RhIr3O8 (space group Cmmm), -1% biaxial strain in the (001) plane | vdW-DF | mean atomic volume 11.0 Å³ per atom
LaTaO4 (space group P21) | PBEsol | avg. NN distance at the La site (7 neighbors) 2.485 Å
Hf₂CaBaO₆ (space group Pmm2) | HSE06@PBE | computed bandgap 5.42 eV
Mo₃WO₁₂ (space group Pm) | vdW-DF-cx | directionally averaged hole effective mass (harmonic mean) 1.716 m₀